Computed values

- AgCdGaTe3 [C2221]: r2SCAN+rVV10 volume 31.6 Å³/atom
- Ti2Si2O7 [C2/m]: HSE06, on the structure from r2SCAN electronic permittivity 3.39
- K3Nb8O10F4 [P4mm]: r2SCAN, from the Fermi surface mean plasma frequency 2.07 eV
- Na2PtTe2 [Cmc21]: r2SCAN+rVV10 energy of formation -0.79 eV/atom